Computed values

underdense amorphous InGaZnO4 of density 5.53 g/cm³, O atom (bonded to 1 Ga and 2 Zn; to 1 Ga and 3 Zn without the defect; 3.54 Å from the defect) at an O vacancy (charge +2; the missing O was bonded to 1 Ga and 3 Zn; nearest metals Ga at 2.3 Å, Zn at 2.6 Å, Zn at 3.1 Å, Zn at 3.5 Å and Ga at 3.6 Å) by DFT-r2SCAN (remark: such values missed their lab check; a learned potential made the glass) => ¹⁷O QCC (C_Q) -3.28 MHz, asymmetry parameter of the nuclear quadrupole interaction 0.81